First-principles data

Task: estimate the r2SCAN+rVV10 result for LaBiSbO6 [P2_1/c, monoclinic].
Answer: formation energy from the elements -2.1 eV atom⁻¹

Q: What does PBEsol give for the Sc-Zr-Ni compound ScZrNi2 [Fm-3m, cubic]?
A: The atomic volume is 16 Å3/atom.